- aqueous conversion of [Cu(C7H5O2)(H2O)2] (T-shaped, singlet, ligand bound by 1 carboxyl O) to [Cu(C7H5O2)(H2O)3] (seesaw, singlet, ligand bound by 1 carboxyl O), balanced by liquid water; ligand, in any protonation state: benzoate: ωB97M-V/SMD//B3LYP-D4 with no outer waters (remark: not checked against measurements) standard Gibbs free energy change at 25 °C 7.2 kJ mol⁻¹
- the aqueous conversion of [Cu(OH)(H2O)5]⁺ (octahedral, doublet) to [Cu(OH)(H2O)4]⁺ (square pyramidal, doublet), balanced by liquid water: ωB97M-V/SMD//B3LYP-D4 with no outer waters (remark: not checked against measurements) standard Gibbs free energy change at 25 °C 1.3 kJ mol⁻¹
- the aqueous conversion of [CeCl(OH)(H2O)6]⁺ (dodecahedral, doublet) to [CeCl(OH)(H2O)4]⁺ (octahedral, doublet), balanced by liquid water: PBE0-D3(BJ)/SMD//B3LYP-D4 with no outer waters (remark: not checked against measurements) standard Gibbs free energy change at 25 °C 2.1 kJ mol⁻¹
- aqueous conversion of [Ta(NH2O)(OH)4(H2O)] (distorted pentagonal bipyramidal, singlet, ligand bound by 1 O on N and 1 amine N) to [Ta(NH2OH)(OH)5] (octahedral, singlet, ligand bound by 1 O on N, protonated at amine N), balanced by liquid water; ligand, in any protonation state: hydroxylamine: LC-ωPBE-D3(BJ)/SMD//B3LYP-D4 with no outer waters (remark: not checked against measurements) standard Gibbs free energy change at 25 °C 10.5 kJ mol⁻¹
- aqueous conversion of [Co(H3SiO4)2(H2O)4] (octahedral, quartet, ligand bound by 2 O, protonated at O ×6) to [Co(H3SiO4)2(H2O)2] (tetrahedral, quartet, ligand bound by 2 O, protonated at O ×6), balanced by liquid water; ligand, in any protonation state: silicate: LC-ωPBE-D3(BJ)/SMD//B3LYP-D4 with no outer waters (remark: not checked against measurements) standard Gibbs free energy change at 25 °C -7.1 kJ mol⁻¹
- aqueous conversion of [Ti(H3SiO4)(OH)5]²⁻ (octahedral, singlet, ligand bound by 1 O, protonated at O ×3) to [TiO(H2SiO4)(OH)2]²⁻ (tetrahedral, singlet, ligand bound by 1 O, protonated at O ×2), balanced by liquid water; ligand, in any protonation state: silicate: r2SCAN-D4/SMD//B3LYP-D4 with no outer waters (remark: not checked against measurements) standard Gibbs free energy change at 25 °C 0.4 kJ mol⁻¹
- aqueous conversion of [La(OH)2(H2O)6]⁺ (square antiprismatic, singlet) to [La(OH)2(H2O)4]⁺ (octahedral, singlet), H₂O(l) used to balance the equation: ωB97M-V/SMD//B3LYP-D4 with 12 explicit outer waters and a learned potential's vibrations (remark: not checked against measurements; unsure by about 10 kJ/mol) standard Gibbs free energy change at 25 °C 27.0 kJ mol⁻¹
- reaction [ZnBr(H2O)5]⁺ (octahedral, singlet) → [ZnBr(H2O)4]⁺ (trigonal bipyramidal, singlet) in water, H₂O(l) used to balance the equation: PBE0-D3(BJ)/SMD//B3LYP-D4 with no outer waters (remark: not checked against measurements) standard Gibbs free energy change at 25 °C -5.4 kJ mol⁻¹
- aqueous conversion of [ScF(OH)(H2O)4]⁺ (octahedral, singlet) to [ScF(OH)(H2O)5]⁺ (capped trigonal prismatic, singlet), H₂O(l) used to balance the equation: ωB97M-V/SMD//B3LYP-D4 with 12 explicit outer waters and a learned potential's vibrations (remark: not checked against measurements; unsure by about 10 kJ/mol) standard Gibbs free energy change at 25 °C 20.0 kJ mol⁻¹
- aqueous conversion of [In(NH3)5(H2O)]³⁺ (octahedral, singlet) to [In(NH3)5]³⁺ (trigonal bipyramidal, singlet), H₂O(l) used to balance the equation: ωB97M-V/SMD//B3LYP-D4 with no outer waters (remark: not checked against measurements) standard Gibbs free energy change at 25 °C 15.9 kJ mol⁻¹
- the aqueous conversion of [Ga(C2H2O2S)(H2O)4]⁺ (octahedral, singlet, ligand bound by 1 carboxyl O and 1 thiol S) to [Ga(C2H3O2S)(OH)(H2O)2]⁺ (trigonal bipyramidal, singlet, ligand bound by 1 carboxyl O and 1 thiol S, protonated at carboxyl O), balanced by liquid water; ligand, in any protonation state: thioglycolate: r2SCAN-D4/SMD//B3LYP-D4 with no outer waters (remark: not checked against measurements) standard Gibbs free energy change at 25 °C 11.9 kJ mol⁻¹
- aqueous conversion of [Mn(OH)(H2O)5]⁺ (octahedral, sextet) to [Mn(OH)(H2O)3]⁺ (tetrahedral, sextet), H₂O(l) used to balance the equation: LC-ωPBE-D3(BJ)/SMD//B3LYP-D4 with no outer waters (remark: not checked against measurements) standard Gibbs free energy change at 25 °C 10.2 kJ mol⁻¹
- aqueous conversion of [Cu(C2O4)(H2O)4] (octahedral, doublet, ligand bound by 2 carboxyl O) to [Cu(C2O4)(H2O)3] (square pyramidal, doublet, ligand bound by 2 carboxyl O), balanced by liquid water; ligand, in any protonation state: oxalate: LC-ωPBE-D3(BJ)/SMD//B3LYP-D4 with no outer waters (remark: not checked against measurements) standard Gibbs free energy change at 25 °C -8.9 kJ mol⁻¹
- aqueous conversion of [HfCl(OH)(H2O)6]²⁺ (dodecahedral, singlet) to [HfCl(OH)(H2O)4]²⁺ (octahedral, singlet), H₂O(l) used to balance the equation: PBE0-D3(BJ)/SMD//B3LYP-D4 with no outer waters (remark: not checked against measurements) standard Gibbs free energy change at 25 °C -3.0 kJ mol⁻¹
- aqueous conversion of [Ag(NH2OH)2(H2O)]⁺ (T-shaped, singlet, ligand bound by 2 amine N, protonated at O on N ×2) to [Ag(NH2OH)2]⁺ (linear, singlet, ligand bound by 2 amine N, protonated at O on N ×2), balanced by liquid water; ligand, in any protonation state: hydroxylamine: LC-ωPBE-D3(BJ)/SMD//B3LYP-D4 with no outer waters (remark: not checked against measurements) standard Gibbs free energy change at 25 °C -5.3 kJ mol⁻¹
- aqueous conversion of [CuI(H2O)4]⁺ (square pyramidal, doublet) to [CuI(H2O)5]⁺ (octahedral, doublet), H₂O(l) used to balance the equation: r2SCAN-D4/SMD//B3LYP-D4 with no outer waters (remark: not checked against measurements) standard Gibbs free energy change at 25 °C 2.0 kJ mol⁻¹
- aqueous conversion of [NbO(OH)(H2O)4]²⁺ (octahedral, singlet) to [NbO(OH)(H2O)5]²⁺ (pentagonal bipyramidal, singlet), H₂O(l) used to balance the equation: ωB97M-V/SMD//B3LYP-D4 with 12 explicit outer waters and a learned potential's vibrations (remark: not checked against measurements; unsure by about 10 kJ/mol) standard Gibbs free energy change at 25 °C 32.0 kJ mol⁻¹
- aqueous conversion of [Co(C2H4O7P2)(H2O)3]⁻ (octahedral, quintet, ligand bound by 1 alcohol O and 2 phosphoryl O, protonated at phosphoryl O) to [Co(C2H5O7P2)(OH)(H2O)3]⁻ (octahedral, singlet, ligand bound by 2 phosphoryl O, protonated at alcohol O and phosphoryl O), balanced by liquid water; ligand, in any protonation state: 1-hydroxyethane-1,1-diphosphonate: ωB97M-V/SMD//B3LYP-D4 with no outer waters (remark: not checked against measurements; a ligand is largely a radical, so the oxidation state is only formal) standard Gibbs free energy change at 25 °C 33.4 kJ mol⁻¹
- aqueous conversion of [La(HO2)(H2O)7]²⁺ (capped square antiprismatic, singlet, ligand bound by 1 O and 1 OH, protonated at coordinated O) to [La(HO2)(H2O)6]²⁺ (dodecahedral, singlet, ligand bound by 1 O and 1 OH, protonated at coordinated O), balanced by liquid water; ligand, in any protonation state: peroxide: ωB97M-V/SMD//B3LYP-D4 with 12 explicit outer waters and a learned potential's vibrations (remark: not checked against measurements; unsure by about 10 kJ/mol) standard Gibbs free energy change at 25 °C 21.0 kJ mol⁻¹
- aqueous conversion of [Cu(HPO4)(H2O)4] (square pyramidal, doublet, ligand bound by 1 phosphoryl O, protonated at phosphoryl O) to [Cu(HPO4)(H2O)3] (square pyramidal, doublet, ligand bound by 2 phosphoryl O, protonated at phosphoryl O), balanced by liquid water; ligand, in any protonation state: phosphate: ωB97M-V/SMD//B3LYP-D4 with no outer waters (remark: not checked against measurements) standard Gibbs free energy change at 25 °C 0.2 kJ mol⁻¹
- the aqueous conversion of [MoO2(PO4)(OH)(H2O)]²⁻ (distorted octahedral, singlet, ligand bound by 2 phosphoryl O) to [MoO3(HPO4)(H2O)]²⁻ (octahedral, singlet, ligand bound by 2 phosphoryl O, protonated at phosphoryl O), balanced by liquid water; ligand, in any protonation state: phosphate: ωB97M-V/SMD//B3LYP-D4 with no outer waters (remark: not checked against measurements) standard Gibbs free energy change at 25 °C 3.4 kJ mol⁻¹
- aqueous conversion of [Ge(C6H4O2)(OH)2(H2O)] (trigonal bipyramidal, singlet, ligand bound by 2 phenolic O) to [Ge(C6H4O2)(OH)2] (tetrahedral, singlet, ligand bound by 2 phenolic O), balanced by liquid water; ligand, in any protonation state: catecholate: r2SCAN-D4/SMD//B3LYP-D4 with no outer waters (remark: not checked against measurements) standard Gibbs free energy change at 25 °C 14.0 kJ mol⁻¹
- the aqueous conversion of [TiOF(H2O)4]⁺ (distorted octahedral, singlet) to [TiF(OH)2(H2O)3]⁺ (octahedral, singlet), balanced by liquid water: r2SCAN-D4/SMD//B3LYP-D4 with no outer waters (remark: not checked against measurements) standard Gibbs free energy change at 25 °C -15.1 kJ mol⁻¹
- conversion of singlet distorted octahedral [MoO2F2(H2O)2] to singlet trigonal bipyramidal [MoO2F2(H2O)] in aqueous solution, H₂O(l) used to balance the equation: ωB97M-V/SMD//B3LYP-D4 with no outer waters (remark: not checked against measurements) standard Gibbs free energy change at 25 °C 14.9 kJ mol⁻¹
- aqueous conversion of [MoO3(C2H3O2)2(H2O)]²⁻ (octahedral, singlet, ligand bound by 2 carboxyl O) to [MoO3(C2H3O2)2]²⁻ (octahedral, singlet, ligand bound by 3 carboxyl O), balanced by liquid water; ligand, in any protonation state: acetate: ωB97M-V/SMD//B3LYP-D4 with 12 explicit outer waters and a learned potential's vibrations (remark: not checked against measurements; unsure by about 10 kJ/mol) standard Gibbs free energy change at 25 °C 31.0 kJ mol⁻¹
- aqueous conversion of [Fe(C3H4N2)(H2O)5]²⁺ (octahedral, quintet, ligand bound by 1 ring N, protonated at ring N) to [Fe(C3H4N2)(H2O)6]²⁺ (pentagonal bipyramidal, quintet, ligand bound by 1 ring N, protonated at ring N), balanced by liquid water; ligand, in any protonation state: imidazole: PBE0-D3(BJ)/SMD//B3LYP-D4 with no outer waters (remark: not checked against measurements) standard Gibbs free energy change at 25 °C 34.8 kJ mol⁻¹
- aqueous conversion of [Ta(C2H4O2)(OH)3(H2O)] (distorted octahedral, singlet, ligand bound by 2 alcohol O) to [Ta(C2H5O2)(OH)4] (octahedral, singlet, ligand bound by 1 alcohol O and 1 alcohol OH, protonated at coordinated alcohol O), balanced by liquid water; ligand, in any protonation state: ethylene glycol: LC-ωPBE-D3(BJ)/SMD//B3LYP-D4 with no outer waters (remark: not checked against measurements) standard Gibbs free energy change at 25 °C 6.4 kJ mol⁻¹
- aqueous conversion of [Bi(C2H6O7P2)(H2O)6]⁺ (dodecahedral, singlet, ligand bound by 2 phosphoryl O, protonated at alcohol O and phosphoryl O ×2) to [Bi(C2H6O7P2)(H2O)4]⁺ (octahedral, singlet, ligand bound by 2 phosphoryl O, protonated at alcohol O and phosphoryl O ×2), balanced by liquid water; ligand, in any protonation state: 1-hydroxyethane-1,1-diphosphonate: r2SCAN-D4/SMD//B3LYP-D4 with no outer waters (remark: not checked against measurements) standard Gibbs free energy change at 25 °C 0.0 kJ mol⁻¹
- the aqueous conversion of [CoF5(OH)]³⁻ (octahedral, quintet) to [CoF5(OH)]³⁻ (octahedral, singlet): LC-ωPBE-D3(BJ)/SMD//B3LYP-D4 with no outer waters (remark: not checked against measurements; a species may have a lower form) standard Gibbs free energy change at 25 °C 10.7 kJ mol⁻¹
- aqueous conversion of [Hg(C3H4N2)(H2O)5]²⁺ (distorted octahedral, singlet, ligand bound by 1 ring N, protonated at ring N) to [Hg(C3H4N2)(H2O)3]²⁺ (seesaw, singlet, ligand bound by 1 ring N, protonated at ring N), balanced by liquid water; ligand, in any protonation state: imidazole: LC-ωPBE-D3(BJ)/SMD//B3LYP-D4 with no outer waters (remark: not checked against measurements) standard Gibbs free energy change at 25 °C -12.8 kJ mol⁻¹
- the aqueous conversion of [Ce(H2PO4)(H2O)8]³⁺ (tricapped trigonal prismatic, singlet, ligand bound by 1 phosphoryl O, protonated at phosphoryl O ×2) to [Ce(H2PO4)(H2O)7]³⁺ (square antiprismatic, singlet, ligand bound by 1 phosphoryl O, protonated at phosphoryl O ×2), balanced by liquid water; ligand, in any protonation state: phosphate: LC-ωPBE-D3(BJ)/SMD//B3LYP-D4 with no outer waters (remark: not checked against measurements) standard Gibbs free energy change at 25 °C -11.4 kJ mol⁻¹
- the aqueous conversion of [InCl2(H2O)4]⁺ (octahedral, singlet) to [InCl2(H2O)3]⁺ (trigonal bipyramidal, singlet), balanced by liquid water: ωB97M-V/SMD//B3LYP-D4 with no outer waters (remark: not checked against measurements) standard Gibbs free energy change at 25 °C 22.5 kJ mol⁻¹